crystal; system; functional; remark; initial-state Ga 1s binding energy relative to the average for gallium in the defect-free film [eV]; initial-state ΔBE(Ga 1s) vs. the same atom without the defect [eV]
low-density amorphous structure of InGaZnO4 at 5.24 grams per cubic centimetre; "Ga atom (bonded to 3 O and 1 H; to 4 O without the defect; 1.90 Å from the defect) at an O vacancy holding two H (charge +2; as one H on metal and a hydroxyl; the missing O was bonded to 2 Ga and 1 Zn; nearest metals Ga at 1.7 Å, Ga at 1.9 Å, In at 4.0 Å, Ga at 4.0 Å and Zn at 4.2 Å)"; DFT (r2SCAN); "not checked against measurements; a learned potential made the glass; without the cell's charged background, about 0.2 eV higher per unit of positive charge; with the core hole its sign may differ"; 0.60; 0.75